DFT results

crystal, symmetry, method, result
In3VF6, Pnnm, r²SCAN+U, nearest neighbours (V–F) 1.92 Å; nearest neighbours (In–F) 2.27 Å
ScZrPd₂, No. 123, r2SCAN meta-GGA, nearest neighbours (Sc–Pd) 2.88 Å; nearest neighbours (Zr–Pd) 2.88 Å